Simulation summary

Crystal & Space group & Method & Result \\
\hline
RhO(OH) & Pmn21 & r2SCAN & formation energy with respect to competing phases -70 meV atom⁻¹ \\
hexagonal AgSn & P63/mmc & r2SCAN & ρ 8.14 g/cm3; cohesive energy 2.97 eV/atom; DOS at E_F 0.36 per eV per atom \\